Task: estimate the r2SCAN+SOC result for a (110)-oriented LiBi surface in P4/mmm (7.1 Å thin film) (remark: doubtful: it includes the strain energy of another functional's geometry).
Answer: surface energy 0.36 J/m²

Q: What does r2SCAN+rVV10 give for a (101)-oriented IrCoGe4 surface in P4/mmm (10.0 Å thin film) (remark: doubtful: the cells may differ in a second way, such as a distortion that only some of them made, so their differences needn't come from the stated change)?
A: The surface energy is 1.16 J/m².

Task: estimate the DFT (PBEsol) result for the (11-20) surface of BaNiO3 in P63mc (8.4 Å film).
Answer: surface energy 0.93 J/m²

Task: estimate the SOGGA result for a (010)-oriented wolframite-type GaTaO4 surface (11.2 Å thin film) (remark: doubtful: it includes the strain energy of another functional's geometry).
Answer: surface energy 1.39 J/m²

Q: What does hybrid DFT (HSE06) give for a (10-10)-oriented beta2-Na2ThF6 surface (5.2 Å thin film)?
A: The surface energy is 0.30 J/m².

Task: estimate the DFT (r2SCAN) result for a (001)-oriented Mn3Si4 surface in I4/mmm (9.2 Å thin film).
Answer: surface energy 2.39 J/m²

Task: estimate the r2SCAN+SOC result for a (010)-oriented Bi3TeSe3 surface in P2_1/m (10.1 Å thin film) (remark: doubtful: it includes the strain energy of another functional's geometry).
Answer: surface energy 0.22 J/m²

Q: What does MACE-MPA-0 (machine-learned potential) give for a (001)-oriented NbRhNi2 surface in Pmmn (13.8 Å thin film)?
A: The surface energy is 2.50 J/m².

Task: estimate the DFT (PBEsol) result for a (110)-oriented K5AuI4 surface in I4/mmm (13.9 Å thin film).
Answer: surface energy 0.10 J/m²

Task: estimate the DFT (r2SCAN) result for a (110)-oriented NbNiCuAl surface in F-43m (4.2 Å thin film).
Answer: surface energy 1.99 J/m²

Task: estimate the DFT (LDA) result for a (010)-oriented AgCuNiSn surface in P2_1/m (8.6 Å thin film) (remark: doubtful: it includes the strain energy of another functional's geometry).
Answer: surface energy 1.44 J/m²

Q: What does PET-MAD-S 1.6 (machine-learned potential) give for a (0001)-oriented K2Na2HgAs2 surface in R-3m (9.4 Å thin film)?
A: The surface energy is 0.13 J/m².

Task: estimate the MEAM (force field) result for a (001)-oriented WNi8 surface in I4/mmm (5.3 Å thin film).
Answer: surface energy 1.99 J/m²

Task: estimate the vdW-DF-cx result for a (100)-oriented Nb2Cu surface in P4/nmm (8.1 Å thin film) (remark: doubtful: it includes the strain energy of another functional's geometry).
Answer: surface energy 2.74 J/m²

Q: What does BLYP give for a (110)-oriented La2AuGe surface in P4/mmm (5.1 Å thin film) (remark: doubtful: it includes the strain energy of another functional's geometry)?
A: The surface energy is 0.59 J/m².

Task: estimate the DFT (r2SCAN) result for a (110)-oriented Zr3Co2Cu surface in P4/mmm (6.7 Å thin film).
Answer: surface energy 1.65 J/m²

Task: estimate the DFT (r2SCAN) result for a (100)-oriented RhPtNi2 surface in I-4m2 (5.5 Å thin film).
Answer: surface energy 2.37 J/m²

Task: estimate the EAM (force field) result for a (11-20)-oriented FeCo3Pd2 surface in P3m1 (7.8 Å thin film).
Answer: surface energy 1.89 J/m²

Task: estimate the r2SCAN+SOC result for a (110)-oriented ordered InAs0.5Sb0.5 surface in I-42d (13.4 Å thin film) (remark: doubtful: it includes the strain energy of another functional's geometry).
Answer: surface energy 0.50 J/m²

Q: What does MEAM (force field) give for the (100) surface of FeCo8 in I4/mmm (11.1 Å film)?
A: The surface energy is 2.18 J/m².

Task: estimate the DFT (r2SCAN) result for a (010)-oriented ordered Ga0.4Al0.6N surface in C2/m (8.2 Å thin film).
Answer: surface energy 1.33 J/m²

Task: estimate the HSE03 result for a (100)-oriented K3InBr4 surface in I4/mmm (6.5 Å thin film) (remark: doubtful: it includes the strain energy of another functional's geometry).
Answer: surface energy 0.09 J/m²

Task: estimate the DFT (r2SCAN) result for a (100)-oriented Cs2TcBr4I2 surface in I4/mmm (3.9 Å thin film).
Answer: surface energy 0.13 J/m²

Q: What does r2SCAN+D3(BJ) give for the (100) surface of SrPt2GaGe in P4/nmm (8.6 Å film)?
A: The surface energy is 1.19 J/m².